DFT results

an intermediate of the gas-phase ligand exchange MoO2Br2 + BH3 → MoH(O)2Br + BH2Br, singlet, with both the old and the new bonds; r2SCAN-D4//ωB97X-D3(BJ) (remark: not checked against measurements); enthalpy at 298 K relative to the separated reactants -53.5 kJ/mol